* Na2HgPb (Cmcm): r²SCAN+rVV10 net magnetization 0.0 μB per atom
* Mg2Ge3O8 (P4332): G0W0 with spin-orbit coupling calculated Eg 6.4 eV